Simulation summary

| formula | system | theory | remark | reaction energy from the separated reactants to the separated products [eV] |
|---|---|---|---|---|
| amorphous HfO2 with 6.7 OH/nm² | reaction O-H* + Hf(NO3)4 → O-Hf(NO3)3* + HNO3 at a full inhibitor layer of butanethiol (bound by BuSH + OH* → C4H9S* + H2O; 3.3 per nm²), less one molecule per cell,, surface cell area 1.19 nm² | r2SCAN+rVV10 | not checked against measurements; one patch of a glass that a learned potential made | -0.46 |